DFT results

formula; space group; case; theory; remark; resistivity at 300 K [μΩ cm]
Nb2MoAl; Ama2; on the lattice of W2MoAl; r2SCAN; doubtful; 109